Simulation summary

La$_{3}$MgO (Pm$\bar{3}$m), pressurized to 0.5 GPa / HSE06 / average DOS within approximately ±0.2 eV of the Fermi level 0.542 states/eV per atom
Cu$_{2}$NbTi$_{3}$ (P4/mmm) / WC / average DOS within approximately ±0.2 eV of the Fermi level 1.456 states/eV per atom
Zr$_{2}$TiC$_{2}$ (Immm), (001) plane strained biaxially by +2% / r²SCAN / average DOS within approximately ±0.2 eV of the Fermi level 0.508 states/eV per atom / strain energy per atom 14.62 meV/atom / ⟨σ$_{∥}$⟩ (tension positive) 7.836 GPa
CoSrSb (P6$_{3}$/mmc), at the lattice parameters of SrPdSb / rVV10 / average DOS within approximately ±0.2 eV of the Fermi level 1.699 states/eV per atom / spin polarisation near the Fermi level -71.78 % / maximum local spin moment 1.238 μB
In3P2Sb (I4/mmm), at 3 GPa / r2SCAN+SOC / average DOS within approximately ±0.2 eV of the Fermi level 0.463 states/eV per atom
GaCdTiMg (Pmmm) / HSE12s / average DOS within approximately ±0.2 eV of the Fermi level 0.324 states/eV per atom / average band velocity magnitude at E$_{F}$ 6.440 10⁵ m/s
Ti$_{3}$WHfC$_{5}$ (R3m) / mBEEF / average DOS within approximately ±0.2 eV of the Fermi level 0.214 states/eV per atom
A15 NiV$_{3}$, [111] axis strained uniaxially by -3% / r²SCAN / average DOS within approximately ±0.2 eV of the Fermi level 1.347 states/eV per atom / strain energy per atom 8.029 meV/atom / longitudinal stress in uniaxial tension (+) or compression (−) -6.849 GPa